Calculated properties

- EuNi2As2 (I4/mmm): r2SCAN pressure coefficient of the highest-frequency mode 4.3 cm-1/GPa, Grüneisen parameter γ$_{i}$ of the highest-wavenumber mode 1.54, lowest Grüneisen parameter among modes from 50 cm-1 upward 1.22, B$_{0}$ 86 GPa
- Mg2InNbN4 (Pmn21): r2SCAN spontaneous polarisation 111 μC cm⁻², upper limit of the energy barrier to polarisation reversal 58.1 meV atom⁻¹, upper bound on the polar well depth 58.1 meV atom⁻¹, upper limit on the intrinsic ferroelectric switching field E$_{sw}$ 20.1 MV/cm, energy of the nonpolar reference structure relative to the polar phase 58.1 meV atom⁻¹